First-principles data

Crystal & Symmetry & Functional & Remark & Total energy with respect to the P4/ncc structure [meV per atom] \\
\hline
h-WO3 & P6/mmm & revPBE & doubtful: it includes the strain energy of another functional's geometry & 26.35 \\